Computed values

Calculations on a (10-10) thin film of MoPd$_{5}$ (thickness ≈ 8 Å, indexed as {11-20} in the underlying hexagonal cell) with DFT-HSE06 yield a N(E) within ~0.2 eV of E$_{F}$ of 0.512 states/eV per atom. Calculations on the (100) surface of ReCr2O6 (space group P42/mnm) (4.5 Å film) with DFT-r2SCAN yield an avg. NN distance r$_{NN}$ of 1.830 Å, a film thickness (nucleus to nucleus) of 4.050 Å and a shortest interatomic distance of 1.803 Å. Calculations on CoPt2Ni3 (space group P-3m1) with DFT-PBEsol (remark: without LO-TO splitting) yield a top zone-centre optical mode of 287 cm^-1. Calculations on Zn$_{\mathrm{Pt}}^{×}$ in tetragonal Pt$_{2}$PdZn$_{4}$ (space group #139) (calculated in a cell of 28 atoms) with DFT-r2SCAN yield a mean radial shift ⟨Δr⟩ of the defect's first neighbours (negative if inward) of -0.011 Å and a largest displacement of a host atom of 0.119 Å.